Computed values

crystal; case; functional; largest fluorine–molybdenum–nitrogen bond angle [°]
gaseous MoF5(hmds); name: (bis(trimethylsilyl)amido)pentafluoromolybdenum; ωB97X-D3(BJ); 179